crystal & symmetry & case & functional & remark & result \\
\hline
a-Ga-Zn-O (cation ratio Ga:Zn = 1:2) & - & O atom (neighbours Ga at 1.85 Å (which has 4 O), Zn at 1.94 Å (4 O), Zn at 1.94 Å (4 O), Zn at 2.32 Å (3 O); 2.58 Å from the defect) at an O vacancy holding one H (charge -1; as H on metal; the missing O was bonded to 1 Ga and 2 Zn; nearest metals Zn at 1.5 Å, Ga at 1.6 Å, Zn at 1.9 Å, Ga at 3.2 Å and Zn at 3.2 Å) & r2SCAN ΔSCF & not checked against measurements; a learned potential made the glass; metals trap two of the electrons, and in HSE06 such forms are almost never as stable as charge +1; without the cell's charged background, about 0.2 eV higher per unit of positive charge & O 1s core-level binding energy shift relative to the O average in the defect-free film -0.08 eV \\
hexagonal BN (boron nitride) & P6$_{3}$mc, #186 & wurtzite phase, under pure shear stress on the (0001) plane in the [2$\bar{1}$$\bar{1}$0] direction & HSE06 on r2SCAN geometries & the same calculation in r2SCAN missed its lab check & τ$_{ideal}$ (est. at r2SCAN γ$_{peak}$) 76.8 GPa \\
PtSSe/ZrS$_{2}$ heterobilayer (top/bottom) in AbC/BaC stacking, upper layer Se-Pt-S bottom to top & - & anion positions in capital letters, lowest plane first, strained to remove the lattice mismatch & r2SCAN+rVV10 & not checked against measurements & calculated E$_{gap}$ 0.51 eV \\
partially F-terminated AlN(0001) (three F to every four top Al atoms) & - & surface Al atom (bonded to 3 N, and to O of the adsorbate; 1.8 Å below the adsorbate-free surface's top heavy atom; one of 2 alike) beside intact adsorbed MoO2Cl2, adsorbed at an areal density of 1.00/nm² & PBEsol ΔSCF on r2SCAN+rVV10 geometries & its lab check passed, but had no case like this; the slab has an unscreened polarization field; the slab's own field lowers the top's lines by roughly 0.55 eV against the substrate's; a bond of the surface opens & Al 2p3/2 binding energy shift relative to the substrate peak 0.16 eV \\
HF-mediated Hf–O bond scission in the HfO$_{2}$ model cluster Hf(OH)$_{3}$-OHf(OH)$_{3}$ in water & - & 6 additional explicit water molecules, 1 M etchant, pathway in which the metal first binds the incoming group & ωB97M-V/SMD//B3LYP-D4 & this method missed its lab check; the metal has fewer neighbors than in many solids, so may react far more easily than its film; the metal may hold too few waters; ωB97M-V's barriers on metals are below measured ones; forms with a further bridge, which can be much lower, were left out & ΔE‡_elec(gas) contribution to ΔG‡ (25 °C) 61.8 kJ/mol; solvation part of ΔG$_{act}$ (continuum model, T = 25 °C) -3.4 kJ/mol; vibrational zero-point term in the activation Gibbs energy at T = 25 °C -4.5 kJ/mol; thermal correction to ΔH‡ at 25 °C (ZPE not included) 0.1 kJ/mol; entropic component of the activation free energy (−TΔS, 25 °C) -1.1 kJ/mol \\
amorphous In-Zn oxide (In:Zn = 1:2) & - & O atom (bonded to 1 In and 3 Zn at 1.90 to 2.14 Å), defect-free, quenched sample 3 & HSE06 on r2SCAN geometries & such values missed their lab check; a learned potential made the glass; the sign means little, as η is near 1 & NQCC C_Q for ¹⁷O -1.51 MHz \\
Pd2Si & P-62m & interstitial W & r2SCAN meta-GGA & not checked against measurements; a lower, disordered structure isn't counted; it pushes an atom of Pd off its site & solution energy of W relative to bulk W 2.74 eV \\
hafnon (hafnium orthosilicate) & - & hafnium-site titanium complexed with oxygen-site fluorine, lowest-energy structure taken separately for each charge & HSE06 hybrid DFT & the supercell may bias an open shell's anisotropy; not checked against measurements & lowest eigenvalue of the elastic dipole tensor in charge state 0 (positive for lattice expansion) -5.0 eV; intermediate eigenvalue of the elastic dipole tensor in charge state 0 (positive for lattice expansion) -0.6 eV; largest eigenvalue of the defect force-dipole tensor at charge 0 (positive when the defect expands the lattice) 3.0 eV \\
unmodified copper (110) & - & ordered monolayer of the thiol C6H6S (R-SH → RS* + ½ H2, R = phenyl), coverage 3.72 molecules nm⁻², 1 per surface cell & rev-vdW-DF2 & this kind of calculation missed its lab check; without the metal adatoms that real thiolates bind; such tilts were far too large & chain tilt θ$_{t}$ away from the perpendicular to the surface 59 degrees \\
amorphous In-Ga-Zn oxide (In:Ga:Zn = 5:1:3) & - & In atom (bonded to 6 O; 3.72 Å from the defect) at an O vacancy (charge +2; the missing O was bonded to 3 In and 1 Zn; nearest metals Zn at 2.1 Å, In at 2.5 Å, In at 2.6 Å, In at 2.8 Å and Zn at 3.1 Å) & r2SCAN meta-GGA & not checked against measurements; a learned potential made the glass; includes a lasting rearrangement of the glass; without the cell's charged background, about 0.2 eV higher per unit of positive charge; with the core hole its sign may differ & initial-state indium 1s core-electron binding energy minus its mean value in the film without defects 0.28 eV; In 1s BE shift (initial state only, same atom, defective minus pristine) 0.27 eV \\
4H-SiC(0001), with one OH on each top Si atom & - & ordered monolayer of the aminosilane C10H16F9NSi (O-H* + R-SiMe2(NMe2) → O-SiMe2R* + HNMe2, R = 1H,1H,2H,2H-perfluorohexyl) & optB88-vdW on rev-vdW-DF2 geometries & not checked against measurements; on the hexagonally stacked one of this polytype's two terraces; a small difference, which magnifies errors & ΔE$_{rxn}$ per additional molecule for a coverage change from 2.04 to 2.44 nm⁻² (exothermic if negative) 0.3 eV; ΔE$_{rxn}$ per additional molecule for a coverage change from 2.44 to 3.05 nm⁻² (exothermic if negative) -1.1 eV \\
ferroelectric orthorhombic hafnium dioxide & - & hafnium-site tantalum complexed with oxygen-site carbon, charge -3, at a 4-fold site of O, C1 symmetry, local vibrational mode: the only one, mainly a stretch of Ta-C & PBEsol at r2SCAN's lattice & its lab check passed, but had no case like this & mode frequency (harmonic) 848 cm^-1 \\